Computed values

Q: What does r²SCAN give for the (001) face of Ag8Al (space group I4/mmm) (film thickness 8.1 Å)?
A: The vacuum work function is 4.28 eV.

Task: estimate the HSE result for the (11-20) face of Ti2CuAl4 (space group R3m) (film thickness 5.6 Å) (remark: doubtful: it includes the strain energy of another functional's geometry).
Answer: E_surf 1.34 J/m²

Task: estimate the r²SCAN result for a neutral Cr vacancy in V6CrGe (space group Pm-3) (32 atoms per supercell).
Answer: average displacement of first-nearest-neighbor atoms away from the defect site 0.032 Å and maximum change in position of a host atom 0.052 Å

Q: What does PET-OMAD-S (machine-learned potential) give for BaYPt2 (space group P4/mmm)?
A: The V/N is 23.5 Å3/atom.

Task: estimate the r2SCAN+SOC result for a neutral C vacancy in Y6C2N (space group C2/m) (36-atom cell) (remark: doubtful: the average over energy may be far from the value at the Fermi level itself, and can even change the other way).
Answer: electronic DOS in a window of about ±0.4 eV centered on the Fermi energy 0.761 states/eV per atom

Task: estimate the rev-vdW-DF2 result for Bi6SeS5Te3 (space group Cm).
Answer: V/N 29.0 Å3/atom

Q: What does HSE give for a Ni-on-Au substitution (next to 6 Sb) in Au4GeSb3 (space group Pm-3m) (1 in every 16 substituted) (remark: doubtful)?
A: The substitution energy is -0.51 eV.

Task: estimate the r²SCAN result for a neutral Pt vacancy in Mg4Rh2PtAu (space group R-3m) (32 atoms per supercell).
Answer: electronic DOS in a window of about ±0.4 eV centered on the Fermi energy 0.259 states/eV per atom

Task: estimate the r2SCAN+D4 result for InAlBP3 (space group P3m1).
Answer: reciprocal of the direction-averaged inverse hole effective mass 0.276 m_0

Q: What does GGA-PBEsol give for LaSc2AlO6 (space group R3)?
A: The lattice parameter along the a axis is 5.420 Å, the lattice parameter c is 13.43 Å, the density is 5.127 g/cm3, the avg. NN distance rNN is 1.996 Å and the average distance from Sc to its 6 nearest neighbors is 2.122 Å.

Task: estimate the GGA-PBEsol result for a slab model of the (100) surface of ordered Cs0.6Rb0.4I (approximately 8 Å thick, {211} in cubic notation, with sodium replacing the outermost cesium).
Answer: avg. NN distance rNN 3.153 Å, thickness between the outermost atoms 4.874 Å and substituent–host NN distance in the slab 2.969 Å

Q: What does HISS give for the (100) face of ordered In0.6Ga0.4As0.6Sb0.4 (space group Imm2) (film thickness 8.6 Å)?
A: The theoretical band-gap energy is 1.44 eV.

Task: estimate the HISS result for the (10-10) surface of RhIn2 (space group P-62m) (19.2 Å film) (remark: doubtful: it includes the strain energy of another functional's geometry).
Answer: E_surf 1.10 J/m²

Task: estimate the rVV10 result for Bi substituting for Ta in TaPt2Se6 (space group P-3m1) (1 in 4).
Answer: electronic DOS in a window of about ±0.4 eV centered on the Fermi energy 0.284 states/eV per atom

Q: What does r²SCAN give for a Fe-on-Ni substitution (site 2 of 2) in Ni6ZnSn (space group P-6m2) (1 in every 18 substituted)?
A: The electronic DOS in a window of about ±0.4 eV centered on the Fermi energy is 0.790 states/eV per atom, the electron spin polarization in an energy window around EF is -37.93 % and the maximum spin magnetic moment on a single atom is 3.090 μB.

Task: estimate the WC result for Ga6AsP5 (space group R3).
Answer: formation energy from the elements -0.36 eV per atom